Simulation summary

[DFT (r2SCAN)] Sc3RhGa2 (P4/mmm, No. 123), Vac_{Ga}×, 24 atoms per supercell: largest displacement of a host atom = 0.203 Å